Simulation summary

| Formula | Space group | Method | Remark | Energy of mixing from Mn3SnN and Ni3SnN in the Pm-3m structure [meV/atom] |
|---|---|---|---|---|
| Sn2NiMn5N2 | I4/mmm, tetragonal | hybrid DFT (HSE06) | doubtful: it includes the strain energy of another functional's geometry | -49.31 |